{"formula": "a-In–Ga–Zn–O with cation ratio In:Ga:Zn = 2:1:3", "case": "O atom (bonded to 2 Ga and 2 Zn; to 1 In, 1 Ga and 1 Zn without the defect; 2.92 Å from the defect) at an O vacancy (charge +2; the missing O was bonded to 1 Ga and 2 Zn; nearest metals Zn at 2.0 Å, Ga at 2.4 Å, Zn at 2.7 Å, Zn at 2.8 Å and Ga at 3.3 Å)", "xc": "HSE06 on r2SCAN geometries", "remark": "such values missed their lab check; a learned potential made the glass; includes a lasting rearrangement of the glass; the sign means little, as η is near 1", "¹⁷O quadrupolar coupling constant C_Q [MHz]": 2.59}
{"formula": "a-Ga-Zn-O (cation ratio Ga:Zn = 5:1)", "case": "O atom (bonded to 2 Ga and 1 Zn at 1.78 to 2.01 Å), defect-free quenched configuration #4", "xc": "LAK on r2SCAN geometries", "remark": "such values missed their lab check; a learned potential made the glass", "¹⁷O quadrupolar coupling constant C_Q [MHz]": 4.11}
{"formula": "a-Ga-Zn-O (cation ratio Ga:Zn = 1:5)", "case": "O atom (bonded to 1 Ga and 3 Zn at 1.84 to 2.09 Å), defect-free quenched configuration #6", "xc": "LAK on r2SCAN geometries", "remark": "such values missed their lab check; a learned potential made the glass; the sign means little, as η is near 1", "¹⁷O quadrupolar coupling constant C_Q [MHz]": 2.99}
{"formula": "a-In-Ga-O (cation ratio In:Ga = 2:1)", "case": "O atom (bonded to 2 In and 1 Ga at 1.76 to 2.16 Å), defect-free quenched configuration #7", "xc": "r2SCAN with semicore states", "remark": "such values missed their lab check; a learned potential made the glass; the sign means little, as η is near 1", "¹⁷O quadrupolar coupling constant C_Q [MHz]": 5.62}
{"formula": "a-In–Ga–Zn–O with cation ratio In:Ga:Zn = 1:1:4", "case": "O atom (bonded to 1 In, 1 Ga and 2 Zn; 3.63 Å from the defect) at interstitial H (charge -1; as a hydroxyl; nearest metals Ga at 2.4 Å, Ga at 2.6 Å, Ga at 2.6 Å, Zn at 2.7 Å and Zn at 2.8 Å)", "xc": "r2SCAN", "remark": "such values missed their lab check; a learned potential made the glass; it may ionize in a larger cell; metals trap two of the electrons, and in HSE06 such forms are almost never as stable as charge +1; includes a lasting rearrangement of the glass", "¹⁷O quadrupolar coupling constant C_Q [MHz]": -2.39, "EFG tensor asymmetry": 0.77}
{"formula": "a-In-Zn-O (cation ratio In:Zn = 1:2)", "case": "O atom (bonded to 1 In and 3 Zn at 1.98 to 2.15 Å), defect-free quenched configuration #4", "xc": "r2SCAN with semicore states", "remark": "such values missed their lab check; a learned potential made the glass", "¹⁷O quadrupolar coupling constant C_Q [MHz]": -1.81}
{"formula": "a-In–Ga–Zn–O with cation ratio In:Ga:Zn = 1:1:2", "case": "O atom (bonded to 2 In and 2 Zn; 3.21 Å from the defect) at interstitial H (charge +1; as a hydroxyl; nearest metals Ga at 2.5 Å, Zn at 2.6 Å, Ga at 2.7 Å, In at 2.7 Å and In at 2.8 Å)", "xc": "LAK on r2SCAN geometries", "remark": "such values missed their lab check; a learned potential made the glass; includes a lasting rearrangement of the glass", "¹⁷O quadrupolar coupling constant C_Q [MHz]": 0.96}
{"formula": "Ga2O3 in the amorphous phase", "case": "O atom (neighbours Ga at 1.77 Å (which has 4 O), Ga at 1.90 Å (5 O), Ga at 1.97 Å (6 O); 2.58 Å from the defect) at interstitial H (charge -1; as H on metal; nearest metals Ga at 1.6 Å, Ga at 2.0 Å, Ga at 3.1 Å, Ga at 3.6 Å and Ga at 3.6 Å)", "xc": "r2SCAN", "remark": "such values missed their lab check; a learned potential made the glass; usually not the lowest form at this charge", "¹⁷O quadrupolar coupling constant C_Q [MHz]": 5.05, "EFG tensor asymmetry": 0.68}
{"formula": "a-In-Zn-O (cation ratio In:Zn = 5:1)", "case": "O atom (bonded to 4 In; 3.10 Å from the defect) at an O vacancy holding one H (charge +1; as H on metal; the missing O was bonded to 3 In; nearest metals In at 2.0 Å, In at 2.0 Å, In at 2.2 Å, Zn at 3.3 Å and In at 3.6 Å)", "xc": "LAK on r2SCAN geometries", "remark": "such values missed their lab check; a learned potential made the glass", "¹⁷O quadrupolar coupling constant C_Q [MHz]": -1.80}
{"formula": "a-In–Ga–Zn–O with cation ratio In:Ga:Zn = 1:2:1", "case": "O atom (bonded to 3 Ga at 1.86 to 1.92 Å), defect-free quenched configuration #6", "xc": "r2SCAN with semicore states", "remark": "such values missed their lab check; a learned potential made the glass", "¹⁷O quadrupolar coupling constant C_Q [MHz]": 6.18}
{"formula": "a-In–Ga–Zn–O with cation ratio In:Ga:Zn = 3:1:1", "case": "O atom (bonded to 2 In and 1 Zn; 2.82 Å from the defect) at an O vacancy (charge +2; the missing O was bonded to 3 In; nearest metals In at 2.2 Å, In at 2.5 Å, In at 3.1 Å, Ga at 3.5 Å and In at 3.5 Å)", "xc": "LAK on r2SCAN geometries", "remark": "such values missed their lab check; a learned potential made the glass", "¹⁷O quadrupolar coupling constant C_Q [MHz]": -5.38}
{"formula": "amorphous In-Ga-Zn oxide (In:Ga:Zn = 10:1:1)", "case": "O atom (bonded to 3 In; to 4 In without the defect; 3.59 Å from the defect) at an O vacancy with one H 2.5 Å away (charge -1; as H on metal; the missing O was bonded to 3 In and 1 Ga; the metals nearest to the vacant site are Ga at 1.6 Å, In at 2.1 Å, In at 2.2 Å, In at 2.4 Å and In at 3.6 Å)", "xc": "HSE06 on r2SCAN geometries", "remark": "such values missed their lab check; a learned potential made the glass; the structure isn't a minimum in HSE06; metals trap two of the electrons, and in HSE06 such forms are almost never as stable as charge +1; the sign means little, as η is near 1", "¹⁷O quadrupolar coupling constant C_Q [MHz]": -1.15}
{"formula": "a-In–Ga–Zn–O with cation ratio In:Ga:Zn = 2:3:1", "case": "O atom (bonded to 2 In, 1 Ga and 1 Zn; 3.33 Å from the defect) at an O vacancy holding one H (charge -1; as H on metal; the missing O was bonded to 1 In and 2 Ga; nearest metals In at 1.8 Å, Ga at 1.8 Å, Ga at 2.4 Å, Zn at 2.8 Å and In at 2.9 Å)", "xc": "r2SCAN", "remark": "such values missed their lab check; a learned potential made the glass; metals trap two of the electrons, and in HSE06 such forms are almost never as stable as charge +1", "¹⁷O quadrupolar coupling constant C_Q [MHz]": -2.89, "EFG tensor asymmetry": 0.79}
{"formula": "a-Ga-Zn-O (cation ratio Ga:Zn = 2:1)", "case": "O atom (bonded to 2 Ga and 1 Zn; 3.24 Å from the defect) at an O vacancy (charge 0; the missing O was bonded to 2 Ga and 1 Zn; nearest metals Ga at 1.4 Å, Ga at 1.5 Å, Zn at 2.1 Å, Zn at 3.1 Å and Ga at 3.1 Å)", "xc": "LAK on r2SCAN geometries", "remark": "such values missed their lab check; a learned potential made the glass", "¹⁷O quadrupolar coupling constant C_Q [MHz]": 4.85}
{"formula": "a-In-Ga-O (cation ratio In:Ga = 3:1)", "case": "O atom (bonded to 4 In at 2.19 to 2.34 Å), defect-free quenched configuration #5", "xc": "r2SCAN with semicore states", "remark": "such values missed their lab check; a learned potential made the glass", "¹⁷O quadrupolar coupling constant C_Q [MHz]": 3.53}
{"formula": "a-In–Ga–Zn–O with cation ratio In:Ga:Zn = 3:2:1", "case": "O atom (bonded to 1 In, 1 Ga and 1 Zn; 3.91 Å from the defect) at interstitial H (charge -1; as a hydroxyl; nearest metals Ga at 2.5 Å, In at 2.6 Å, Zn at 2.6 Å, Zn at 3.0 Å and In at 3.1 Å)", "xc": "r2SCAN", "remark": "such values missed their lab check; a learned potential made the glass; it may ionize in a larger cell; metals trap two of the electrons, and in HSE06 such forms are almost never as stable as charge +1; includes a lasting rearrangement of the glass", "¹⁷O quadrupolar coupling constant C_Q [MHz]": 5.17, "EFG tensor asymmetry": 0.52}
{"formula": "a-Ga-Zn-O (cation ratio Ga:Zn = 1:2)", "case": "O atom (bonded to 2 Ga and 1 Zn at 1.80 to 2.07 Å), defect-free quenched configuration #3", "xc": "LAK on r2SCAN geometries", "remark": "such values missed their lab check; a learned potential made the glass", "¹⁷O quadrupolar coupling constant C_Q [MHz]": 4.46}
{"formula": "underdense amorphous InGaZnO4 of density 5.53 g/cm³", "case": "O atom (bonded to 2 Ga and 1 Zn; 3.70 Å from the defect) at two interstitial H from a split H2 (charge 0; as one H on metal and a hydroxyl; the metals nearest to either H are Zn at 1.6 Å, Ga at 2.4 Å, Zn at 2.5 Å, Ga at 2.6 Å and Zn at 2.7 Å)", "xc": "LAK on r2SCAN geometries", "remark": "such values missed their lab check; a learned potential made the glass", "¹⁷O quadrupolar coupling constant C_Q [MHz]": -4.01}
{"formula": "amorphous In2O3", "case": "O atom (bonded to 4 In; 3.54 Å from the defect) at an O vacancy (charge +2; the missing O was bonded to 4 In; nearest metals In at 2.1 Å, In at 2.3 Å, In at 2.6 Å, In at 2.7 Å and In at 3.3 Å)", "xc": "LAK on r2SCAN geometries", "remark": "such values missed their lab check; a learned potential made the glass", "¹⁷O quadrupolar coupling constant C_Q [MHz]": -1.13}
{"formula": "a-In-Ga-O (cation ratio In:Ga = 1:2)", "case": "O atom (bonded to 4 Ga; 3.65 Å from the defect) at interstitial H (charge -1; as a hydroxyl; nearest metals Ga at 2.5 Å, Ga at 2.6 Å, In at 2.9 Å, In at 3.1 Å and Ga at 3.3 Å)", "xc": "LAK on r2SCAN geometries", "remark": "such values missed their lab check; a learned potential made the glass; it may ionize in a larger cell; metals trap two of the electrons, and in HSE06 such forms are almost never as stable as charge +1", "¹⁷O quadrupolar coupling constant C_Q [MHz]": 2.92}
{"formula": "a-In–Ga–Zn–O with cation ratio In:Ga:Zn = 1:4:1", "case": "O atom (bonded to 1 In and 2 Ga; 2.53 Å from the defect) at an O vacancy (charge +2; the missing O was bonded to 2 Ga and 1 Zn; nearest metals Ga at 2.0 Å, Ga at 2.3 Å, Ga at 2.6 Å, Zn at 2.7 Å and In at 3.4 Å)", "xc": "LAK on r2SCAN geometries", "remark": "such values missed their lab check; a learned potential made the glass; includes a lasting rearrangement of the glass", "¹⁷O quadrupolar coupling constant C_Q [MHz]": 4.57}
{"formula": "amorphous In-Ga oxide (In:Ga = 1:5)", "case": "O atom (bonded to 3 Ga; 3.61 Å from the defect) at interstitial H (charge -1; as H on metal; nearest metals Ga at 1.7 Å, Ga at 1.8 Å, Ga at 2.7 Å, Ga at 3.2 Å and Ga at 3.2 Å)", "xc": "r2SCAN", "remark": "such values missed their lab check; a learned potential made the glass; usually not the lowest form at this charge", "¹⁷O quadrupolar coupling constant C_Q [MHz]": 5.13, "EFG tensor asymmetry": 0.24}
{"formula": "a-In-Ga-O (cation ratio In:Ga = 1:1)", "case": "O atom (bonded to 2 In and 1 Ga at 1.86 to 2.18 Å), defect-free quenched configuration #7", "xc": "r2SCAN with semicore states", "remark": "such values missed their lab check; a learned potential made the glass", "¹⁷O quadrupolar coupling constant C_Q [MHz]": 5.04}
{"formula": "a-Ga-Zn-O (cation ratio Ga:Zn = 1:1)", "case": "O atom (bonded to 2 Ga and 2 Zn; 3.20 Å from the defect) at an O vacancy holding two H (charge +2; as one H on metal and a hydroxyl; the missing O was bonded to 2 Ga and 1 Zn; nearest metals Ga at 1.7 Å, Ga at 1.9 Å, Zn at 2.3 Å, Zn at 2.7 Å and Ga at 3.4 Å)", "xc": "LAK on r2SCAN geometries", "remark": "such values missed their lab check; a learned potential made the glass", "¹⁷O quadrupolar coupling constant C_Q [MHz]": -2.37}
{"formula": "amorphous In-Ga-Zn oxide (In:Ga:Zn = 1:3:6)", "case": "O atom (bonded to 2 Ga and 1 Zn; 2.72 Å from the defect) at an O vacancy holding one H (charge -1; as H on metal; the missing O was bonded to 2 Ga and 1 Zn; nearest metals Ga at 1.7 Å, Zn at 1.9 Å, Ga at 2.5 Å, Zn at 3.2 Å and Ga at 3.3 Å)", "xc": "LAK on r2SCAN geometries", "remark": "such values missed their lab check; a learned potential made the glass; it may ionize in a larger cell; metals trap two of the electrons, and in HSE06 such forms are almost never as stable as charge +1", "¹⁷O quadrupolar coupling constant C_Q [MHz]": 5.14}
{"formula": "a-In–Ga–Zn–O with cation ratio In:Ga:Zn = 3:1:2", "case": "O atom (bonded to 2 In and 2 Zn; to 2 In and 1 Zn without the defect; 3.80 Å from the defect) at an O vacancy (charge 0; the missing O was bonded to 2 In, 1 Ga and 1 Zn; nearest metals In at 1.7 Å, Ga at 1.8 Å, In at 2.7 Å, Zn at 2.7 Å and Ga at 3.6 Å)", "xc": "LAK on r2SCAN geometries", "remark": "such values missed their lab check; a learned potential made the glass", "¹⁷O quadrupolar coupling constant C_Q [MHz]": -3.07}
{"formula": "amorphous In-Zn oxide (In:Zn = 1:1)", "case": "O atom (bonded to 3 Zn; to 1 In and 3 Zn without the defect; 3.41 Å from the defect) at interstitial H (charge -1; as a hydroxyl; nearest metals In at 2.2 Å, Zn at 2.3 Å, Zn at 2.3 Å, Zn at 2.5 Å and Zn at 2.8 Å)", "xc": "HSE06 on r2SCAN geometries", "remark": "such values missed their lab check; a learned potential made the glass; it may ionize in a larger cell; metals trap two of the electrons, and in HSE06 such forms are almost never as stable as charge +1", "¹⁷O quadrupolar coupling constant C_Q [MHz]": 5.20}
{"formula": "a-In–Ga–Zn–O with cation ratio In:Ga:Zn = 2:1:1", "case": "O atom (bonded to 1 In and 2 Ga; 2.65 Å from the defect) at interstitial H (charge -1; as a hydroxyl; nearest metals Zn at 2.6 Å, Ga at 2.7 Å, In at 2.7 Å, In at 2.7 Å and Zn at 3.1 Å)", "xc": "r2SCAN", "remark": "such values missed their lab check; a learned potential made the glass; it may ionize in a larger cell; metals trap two of the electrons, and in HSE06 such forms are almost never as stable as charge +1", "¹⁷O quadrupolar coupling constant C_Q [MHz]": 5.79, "EFG tensor asymmetry": 0.28}
{"formula": "a-In–Ga–Zn–O with cation ratio In:Ga:Zn = 4:1:1", "case": "O atom (bonded to 2 In and 1 Ga; 3.09 Å from the defect) at an O vacancy with one H 4.2 Å away (charge -1; as H on metal; the missing O was bonded to 1 In and 2 Ga; the metals nearest to the vacant site are Zn at 1.7 Å, In at 1.8 Å, In at 2.3 Å, In at 2.4 Å and Ga at 3.5 Å)", "xc": "HSE06 on r2SCAN geometries", "remark": "such values missed their lab check; a learned potential made the glass; metals trap two of the electrons, and in HSE06 such forms are almost never as stable as charge +1", "¹⁷O quadrupolar coupling constant C_Q [MHz]": 3.85}
{"formula": "a-In-Zn-O (cation ratio In:Zn = 1:5)", "case": "O atom (bonded to 2 In and 2 Zn; 2.80 Å from the defect) at an O vacancy holding two H (charge +2; as one H on metal and a hydroxyl; the missing O was bonded to 2 In and 2 Zn; nearest metals Zn at 1.9 Å, Zn at 1.9 Å, In at 2.6 Å, In at 2.9 Å and Zn at 3.3 Å)", "xc": "LAK on r2SCAN geometries", "remark": "such values missed their lab check; a learned potential made the glass", "¹⁷O quadrupolar coupling constant C_Q [MHz]": 2.60}